DFT results

monoclinic Mg2 Ni1 O6 Sb1 (space group No. 11) by r2SCAN+U => computed least direct gap slope with log volume -2.41 eV, log moment slope with log volume 1.71, hydrostatic bulk modulus 160 GPa
Ti2Mn2Rh2GeSi (space group P-4m2) by DFT (r2SCAN) => computed least direct gap slope with log volume -1.68 eV, hydrostatic bulk modulus 231 GPa
monoclinic Nb1 O4 V1 (space group No. 5) by r2SCAN+U => computed least direct gap slope with log volume 1.16 eV, log moment slope with log volume 0.22, hydrostatic bulk modulus 165 GPa
triclinic Ba1 O6 Sr1 W1 Y1 (space group No. 2) by r2SCAN+U => computed least direct gap slope with log volume 0.04 eV, log moment slope with log volume 0.57, hydrostatic bulk modulus 144 GPa